Calculations on the Pt/Co/Ru(0001) surface (T = 200 °C) with VASP (RPBE) yield a minimum site-exchange energy with the second layer of 0.45 eV, a metal–CO stretching wavenumber at the top site of 429 cm^-1, a C-O bond stretching frequency of CO in the on-top position of 2065 cm^-1, a desorption temp. of 169 K and a fractional coverage of CO of 0.00 ML.
With RPBE, we obtain for Pt/Os(0001) (ε = −2%, T = 100 °C, p = 1000 Pa) a minimum site-exchange energy with the second layer of 1.21 eV, an energy barrier for O + H of 0.77 eV and a ΔE‡(OH + H) of 0.32 eV.
With our DFT code (PBE), we obtain for Cu/Ru(0001), 80 °C, 100 Pa a minimum site-exchange energy with the second layer of 1.30 eV, an energy barrier for O + H of 1.08 eV and a cleaning time (log10 of the value in seconds) of 1.90.
Calculations on Pt/Ir(111), 250 °C, 100 Pa with our DFT code (PBE) yield a minimum site-exchange energy with the second layer of 0.48 eV, an energy barrier for O + H of 0.85 eV, a ΔE‡(OH + H) of 0.25 eV and a cleaning time (log10 of the value in seconds) of -3.66.